Compound & Space group & Functional & Result \\
\hline
Al7Cu5Hf & Imm2, No. 44 & r²SCAN & partial DOS of Hf 5d states at E_F per eV and Hf atom 0.75; partial DOS of Cu 3d states at E_F per eV and Cu atom 0.056; partial DOS of Al 3p states at E_F per eV and Al atom 0.18 \\
BeCd3Se4 & P-43m, No. 215 & r²SCAN+rVV10 & modulus of rigidity (G) 20.2 GPa; modulus of elasticity in tension 54.5 GPa; Poisson's ratio 0.35; D_calc 5.48 g/cm^3; bulk modulus 59.5 GPa; universal anisotropy index A^U 0.74 \\